First-principles data

Q: What does PET-OMAD-S (machine-learned potential) give for ZnCd3Ta2N6 (C2/m) (remark: doubtful: the cell and its end members may not have kept one structure)?
A: The mixing energy relative to Cd₂TaN₃ and Zn₂TaN₃ in the C2/m structure is 8.132 meV per atom.